| formula | space group | theory | average DOS within approximately ±0.2 eV of the Fermi level [states/eV per atom] |
|---|---|---|---|
| CInTiZr | #187 | LAK | 0.269 |